Simulation summary

La6RuAg5 (space group Cmmm) by DFT-r2SCAN => C11 73.0 GPa, C12 48.0 GPa, C13 45.0 GPa, C22 80.5 GPa, C23 51.1 GPa, C33 77.2 GPa